crystal	symmetry	case	method	remark	result
Ti3Co3SiGe2	P-6, No. 174	-	PBEsol	-	average DOS within approximately ±0.4 eV of the Fermi level 0.796 states/eV per atom; near-EF spin polarization 0.63 %; maximum site-projected spin moment 0.044 Bohr magnetons
Ba2Zr2Pd3O8	I4/mmm	-	PBEsol	doubtful	average DOS within approximately ±0.4 eV of the Fermi level 0.521 states/eV per atom
V2TaNbSe8	C2/m, No. 12	-	r2SCAN	-	average DOS within approximately ±0.4 eV of the Fermi level 0.727 states/eV per atom
IrCoNiPdSi8	R3m, No. 160	-	r2SCAN+rVV10	-	average DOS within approximately ±0.4 eV of the Fermi level 0.190 states/eV per atom
FePO4	Cmcm, No. 63	+2% equibiaxial strain in (001)	PBEsol	doubtful: the average over energy may be far from the value at the Fermi level itself, and can even change the other way	average DOS within approximately ±0.4 eV of the Fermi level 0.240 states/eV per atom; near-EF spin polarization -11.54 %
fcc Ti	-	-	WC	-	average DOS within approximately ±0.4 eV of the Fermi level 1.625 states/eV per atom
HfTaSi2O8	C2/m, No. 12	-2.25% equibiaxial strain in (100)	r2SCAN	doubtful	average DOS within approximately ±0.4 eV of the Fermi level 0.076 states/eV per atom
TaMoPt2Se8	P-6m2	-0.8% uniaxial strain along [1-100]	r2SCAN+rVV10	-	average DOS within approximately ±0.4 eV of the Fermi level 0.509 states/eV per atom; energy difference ΔE with respect to the unstrained lattice 0.537 meV per atom; uniaxial normal stress (compression negative) -0.924 GPa
Ir11Ni	P-6m2, No. 187	-	PBEsol	-	average DOS within approximately ±0.4 eV of the Fermi level 1.223 states/eV per atom
CaCeCoO4	Aem2, No. 39	-	LDA	doubtful	average DOS within approximately ±0.4 eV of the Fermi level 0.966 states/eV per atom; maximum site-projected spin moment 0.000 Bohr magnetons; near-EF spin polarization 26.40 %
MnNF	Pmn2_1, No. 31	uniaxial strain ∥ [001]: +1%	PBEsol	-	average DOS within approximately ±0.4 eV of the Fermi level 0.544 states/eV per atom; near-EF spin polarization -33.73 %; maximum site-projected spin moment 2.913 Bohr magnetons; energy difference ΔE with respect to the unstrained lattice 0.177 meV per atom; uniaxial normal stress (compression negative) 0.746 GPa
TiNb3O8	Immm, No. 71	under 4 GPa	r2SCAN	-	average DOS within approximately ±0.4 eV of the Fermi level 0.339 states/eV per atom
Ni4Cu3Al7	P3m1, No. 156	-	PBEsol	-	average DOS within approximately ±0.4 eV of the Fermi level 0.685 states/eV per atom; near-EF spin polarization -26.69 %; maximum site-projected spin moment 0.622 Bohr magnetons
Ti4SSe7	P3m1	on the lattice of Mo4SSe7	GFN1-xTB (tight binding)	doubtful: it relaxed to a cell whose proportions differ from the given one's by over 8%	average DOS within approximately ±0.4 eV of the Fermi level 1.111 states/eV per atom
TiVW2N2	C222_1, No. 20	-1% equibiaxial strain in (001)	PBE	-	average DOS within approximately ±0.4 eV of the Fermi level 0.453 states/eV per atom; energy difference ΔE with respect to the unstrained lattice 3.885 meV per atom; direction-averaged in-plane stress σip (positive for tension) -5.433 GPa
CoWP	Pnma, No. 62	-1.2% equibiaxial strain in (001)	PBE	-	average DOS within approximately ±0.4 eV of the Fermi level 0.648 states/eV per atom; energy difference ΔE with respect to the unstrained lattice 5.287 meV per atom; direction-averaged in-plane stress σip (positive for tension) -5.742 GPa
W3TaSe6Te2	P-6m2, No. 187	-	optB88-vdW	-	average DOS within approximately ±0.4 eV of the Fermi level 0.235 states/eV per atom
YScTa2Ga4As4	C222, No. 21	uniaxial strain ∥ [100]: +1%	PBE	-	average DOS within approximately ±0.4 eV of the Fermi level 0.428 states/eV per atom
RuCo2PtSi8	R3m	-2% biaxial strain in the (0001) plane	PBE	-	average DOS within approximately ±0.4 eV of the Fermi level 0.336 states/eV per atom; energy difference ΔE with respect to the unstrained lattice 6.504 meV per atom; direction-averaged in-plane stress σip (positive for tension) -2.907 GPa
In3B5Sb8	P3m1, No. 156	-	PBE+D3(BJ)	-	average DOS within approximately ±0.4 eV of the Fermi level 0.381 states/eV per atom
VNbO4	P-42_1m, No. 113	FM	PBEsol	-	average DOS within approximately ±0.4 eV of the Fermi level 0.380 states/eV per atom; near-EF spin polarization 74.81 %; maximum site-projected spin moment 1.613 Bohr magnetons
GeCo	Pm-3m	no spin	PBEsol	doubtful	average DOS within approximately ±0.4 eV of the Fermi level 1.044 states/eV per atom
HfZrTi2W8	P3m1, No. 156	+1.2% equibiaxial strain in (0001)	PBEsol	-	average DOS within approximately ±0.4 eV of the Fermi level 0.585 states/eV per atom
Nb2Mo2SSe7	P3m1, No. 156	+0.5% equibiaxial strain in (0001)	PBE+D3(BJ)	-	average DOS within approximately ±0.4 eV of the Fermi level 0.383 states/eV per atom; energy difference ΔE with respect to the unstrained lattice 0.559 meV per atom; direction-averaged in-plane stress σip (positive for tension) 1.025 GPa
NbSi3C2Ge2	P3m1	at 6 GPa	PBEsol	-	average DOS within approximately ±0.4 eV of the Fermi level 0.364 states/eV per atom
WMo6C7	P-6m2, No. 187	under 6 GPa	revTPSS	-	average DOS within approximately ±0.4 eV of the Fermi level 0.206 states/eV per atom
Fe3Co2Pt	Imma	+0.5% biaxial strain in the (001) plane	PBE	-	average DOS within approximately ±0.4 eV of the Fermi level 0.910 states/eV per atom; near-EF spin polarization -62.46 %; maximum site-projected spin moment 2.819 Bohr magnetons; energy difference ΔE with respect to the unstrained lattice 0.476 meV per atom; direction-averaged in-plane stress σip (positive for tension) 1.340 GPa
Na4VSiF12	R-3m, No. 166	-	PBEsol	doubtful	average DOS within approximately ±0.4 eV of the Fermi level 0.210 states/eV per atom; near-EF spin polarization 99.87 %
VFe6Co5	Cmmm, No. 65	[100]–[010] shear strain: +4.5%	PBE	doubtful	average DOS within approximately ±0.4 eV of the Fermi level 0.792 states/eV per atom; near-EF spin polarization -43.80 %; maximum site-projected spin moment 2.792 Bohr magnetons; energy difference ΔE with respect to the unstrained lattice 8.875 meV per atom; shear stress τ 5.488 GPa
WNb3S8	P-6m2, No. 187	-1% equibiaxial strain in (0001)	PBE+D3(BJ)	doubtful	average DOS within approximately ±0.4 eV of the Fermi level 0.511 states/eV per atom
V2HfMoSe8	Cmmm, No. 65	-	LDA	-	average DOS within approximately ±0.4 eV of the Fermi level 0.764 states/eV per atom; near-EF spin polarization 11.95 %; maximum site-projected spin moment 0.721 Bohr magnetons
PbLa2Cu2O6	I4/mmm, No. 139	-	PBEsol	-	average DOS within approximately ±0.4 eV of the Fermi level 0.172 states/eV per atom